Li$_{4}$Ag$_{8}$ZnGa$_{3}$ (Pm$\bar{3}$m)
functional: GGA-PBE
remark: doubtful: it includes the strain energy of another functional's geometry
LiAg$_{2}$Ga–LiAg$_{2}$Zn mixing energy (Fm$\bar{3}$m endmembers as reference): -1.329 meV per atom